Calculated properties

[HSE06 hybrid DFT] Sr2MgZnBi4 (I-4m2), (1 0 0) slab, 9.1 Å thick (remark: doubtful: it includes the strain energy of another functional's geometry): surface formation energy = 0.50 J/m^2
[r2SCAN meta-GGA] ScIn3Ga2Al4N10 (C2): E_mix (ref. In2GaAl2N5 and Sc2GaAl2N5, both I-4m2) = -3.484 meV/atom
[HSE06 hybrid DFT] NbW3Mo2 (Imma): electronic DOS in a window of about ±0.4 eV centered on the Fermi energy = 0.346 states/eV per atom
[GGA-PBEsol] Fe3Co2Pd4Ni3 (Pmm2), neutral Pd_Co (next to 2 Co, 4 Fe and 6 Pd), 48-atom simulation cell, with respect to the elemental phases: defect formation energy = -0.16 eV
[WC] Ni5Cu2Au2 (Immm): electronic DOS in a window of about ±0.4 eV centered on the Fermi energy = 1.381 states/eV per atom, DOS spin polarization near EF = -42.89 %, maximum site-projected spin moment = 0.399 μ_B
[HSE06 hybrid DFT] Hf2CSn (R-3m), Y_Hf, 1 of 14 replaced: electronic DOS in a window of about ±0.4 eV centered on the Fermi energy = 0.346 states/eV per atom
[BLYP] CoPt3Ni3, (010) film, about 7 Å thick (on the ordered crystal's own axes), with Pd for the outermost Pt: electronic DOS in a window of about ±0.2 eV centered on the Fermi energy = 1.376 states/eV per atom, DOS spin polarization near EF = -64.74 %, maximum site-projected spin moment = 1.917 μ_B
[GGA-PBEsol] MgZn7SSe7 (Cm), neutral V_Zn (site 4 of 5), 32-atom simulation cell, with respect to the elemental phases (remark: doubtful): defect formation energy = 3.45 eV
[PET-OMAD-S (machine-learned potential)] CdBe2Se3 (Cc): Hill shear modulus = 33.16 GPa, isotropic Young's modulus in the Voigt–Reuss–Hill (VRH) scheme = 85.02 GPa, ω_max(Γ) of the simulation cell = 516.1 cm-1, ν (Hill average) = 0.282, longitudinal wave speed cL in a polycrystal = 4.637 km s⁻¹, polycrystalline transverse sound velocity = 2.555 km s⁻¹
[r2SCAN+rVV10] ilmenite NiTiO3 (R-3), As substituting for Ni, 1 in 8 (remark: not the ground state): substitution energy = 2.72 eV
[GGA-PBEsol] Y2Pd6Sb3 (P31m), Ge_Sb, 1 of 9 replaced: substitution energy = -0.42 eV
[HSEsol] BaAuIn2Ge (I4mm), (1 0 0) slab, 7.0 Å thick: electronic DOS in a window of about ±0.2 eV centered on the Fermi energy = 0.353 states/eV per atom